Calculations on the NiAgF3 (001) surface (space group Cmcm) (outermost layer AgF, subsurface F, from the bulk band edges) with HSE06 yield an E_vac − E_VBM of 7.27 eV.